Simulation summary

With CCSD(T)//ωB97X-D3(BJ), we obtain for the gas-phase formation of SiH2(CH2CH3)2 and Zn(C2H5)I from SiH2ICH2CH3 and Zn(C2H5)2 via ligand exchange (remark: not checked against measurements) a reaction enthalpy at 298 K of -92.4 kJ/mol.
With r²SCAN+rVV10, we obtain for the etch reaction SnF4(s) + 4 H2(g) → SnH4(g) + 4 HF(g) of bulk SnF4 in I4/mmm an overall reaction energy per atom removed of 3.69 eV.